| Formula | Symmetry | System | Theory | Result |
|---|---|---|---|---|
| Ba2BiSbO6 | C2/m | +3% uniaxial strain along [100], other dimensions held | PET-OMat-S (machine-learned potential) | energy relative to the unstrained cell 8.482 meV/atom; uniaxial stress, positive in tension 5.386 GPa |
| copper aluminum telluride (CuAlTe2) | I-42d, #122 | +3% biaxial strain in the (100) plane, other dimensions held | r2SCAN+D3(BJ)-ATM | energy relative to the unstrained cell 18.17 meV/atom; mean in-plane stress, positive in tension 3.356 GPa |
| MgCu2SiSe4 | Pmn21 | -1.2% uniaxial strain along [010] | MACE-MPA-0 (machine-learned potential) | energy relative to the unstrained cell 0.546 meV/atom; uniaxial stress, positive in tension -0.640 GPa |
| FePt2Ni | P4/mmm | +0.5% biaxial strain in the (001) plane | PET-OMat-S (machine-learned potential) | energy relative to the unstrained cell 0.479 meV/atom; mean in-plane stress, positive in tension 1.141 GPa |
| TiS2 | P63mc | +0.8% biaxial strain in the (0001) plane | rVV10 | energy relative to the unstrained cell 1.144 meV/atom; mean in-plane stress, positive in tension 1.216 GPa |
| ZnHg2Be3S6 | P3m1, #156 | -3.6% biaxial strain in the (0001) plane, other dimensions held | PET-OMat-S (machine-learned potential) | energy relative to the unstrained cell 23.17 meV/atom; mean in-plane stress, positive in tension -5.734 GPa |
| ZnMgSSe | P-4m2, #115 | +3% biaxial strain in the (001) plane, other dimensions held | PET-OMAD-S (machine-learned potential) | energy relative to the unstrained cell 14.96 meV/atom; mean in-plane stress, positive in tension 3.347 GPa |
| tantala (Ta2O5) | Cmmm, #65 | +4.5% shear strain between [001] and [100] | DFT (PBEsol) | energy relative to the unstrained cell 5.475 meV/atom; shear stress 2.814 GPa |